GLLB-SC gives 1T-SnS2 a computed direct gap E_g,dir of 2.866 eV. As measured, it has a smallest direct gap of 2.88 eV (CdI2 type, single crystal, forbidden direct transitions, optical absorption).
PBEsol gives the (100) surface of HfO2 [Pca21] (10.4 Å film) an ionization energy of 7.20 eV.
PBE gives the point defect Se_P in Li2Fe2PAs [No. 99] (substitution level 1/4) a N(E) within ~0.4 eV of E_F of 0.538 states/eV per atom, a net magnetic moment of the simulation cell (spin only) of 0.017 Bohr magnetons, a largest local spin magnetic moment μ_spin of 0.003 Bohr magnetons and an electron spin polarization in an energy window around E_F of -2.83 %.
PBE predicts that CsCl-type RbI has a computed direct gap E_g,dir of 3.839 eV. As measured, RbI (Fm-3m) has a band gap of 6.24 eV (from Wannier series limit, n=1 and 2 lines, optical exciton series).
LDA predicts that ordered HfSe0.25S1.75 [No. 156] has an electron effective mass of 0.48 mₑ.
r2SCAN predicts that a Sc2BiO4Br(101) slab [No. 123] (thickness t = 7.2 Å) has an ionization energy of 5.58 eV.
r2SCAN predicts that a TiNbAlC(11-20) slab [No. 164] (thickness t = 4.6 Å) (remark: doubtful: it includes the strain energy of another functional's geometry) has an E_surf of 2.63 J m-2.
PBEsol gives Lu2SO2 [No. 46] a v_t (polycrystal) of 2.533 km s⁻¹ and an elastic Debye temperature θ_D of 334.5 K.
r2SCAN gives a sheet of α-PbO [P4/nmm] (1 layer) an E_vac − E_CBM of 1.70 eV.
PBEsol gives the point defect N_O (next to 4 Li and 2 Ti) in LiTiO2 [No. 123] (substitution level 1/16) (remark: doubtful: it includes the strain energy of another functional's geometry) a ΔE_sub of 2.81 eV.
HSE06@PBE gives the (010) surface of InAlN2 [Pmc21] (5.8 Å film) a computed direct gap E_g,dir of 2.508 eV. In experiments on Al0.5In0.5N (alloy, wurtzite, P63mc), the optical gap is 2.56 eV (film, sputtered on sapphire, degenerate n-type 10^20-10^21 cm-3, Burstein-Moss shifted).
MACE-MPA-0 (machine-learned potential) gives the (100) surface of Mg3H2Cl4 [I4/mmm] (14.6 Å film) an E_surf of 0.08 J m-2.
r2SCAN+rVV10 gives an ordered Sn0.5Ge0.25Si0.25(010) slab [No. 8] (thickness t = 11.0 Å) a workfunction of 4.20 eV.
SevenNet-l3i5 (machine-learned potential) gives Au substituting for Sn in Pb2SnSe3 [P-3m1] (1 in 4) a ΔE_sub of 1.42 eV.
LDA gives the point defect Vac_Se^{0} in a sheet of Sb2Se2Te (calculated in a cell of 35 atoms) an E_vac − E_CBM of 4.83 eV.
LDA predicts that a two-dimensional structure of rhombohedral BN (layer number N = 1) has an E_vac − E_CBM of 1.45 eV. In experiments on BN (cubic, F-43m), the electron affinity is -0.3 eV.
MACE-MPA-0+D3(BJ) (machine-learned potential) gives ordered Cd0.25Mg0.75O [No. 38] an elastic Debye temperature θ_D of 388.5 K.
PBEsol gives Pb2P2S7 [C2] a shortest interatomic distance d_min of 1.996 Å.
PBEsol predicts that a (110)-oriented slab of HfPd2 (approximately 10 Å thick, with Au on the outermost Pd sites) has a workfunction of 4.65 eV.
r2SCAN predicts that the point defect Vac_Al^{0} (3-fold site) in Al2Se3 [No. 146] (calculated in a cell of 30 atoms) (remark: doubtful: the cell, or its vacuum, may be too small for this result) has a mean radial displacement of the defect's first coordination shell (positive outward) of 1.108 Å and a maximum displacement of a host atom from its unrelaxed position of 1.744 Å.
rVV10 gives WC-type NbN a N(E) within ~0.2 eV of E_F of 0.110 states/eV per atom.
PBEsol predicts that a (001)-oriented slab of Cr (thickness: approx. 10 Å) (remark: doubtful) has a N(E) within ~0.2 eV of E_F of 1.243 states/eV per atom.
SevenNet-l3i5 (machine-learned potential) gives a B-Ta2O5(001) slab (thickness t = 5.4 Å) an E_surf of 1.38 J m-2.
MACE-MPA-0 (machine-learned potential) gives Zr3WCoRuSi3 [No. 6] a compression modulus of 187 GPa.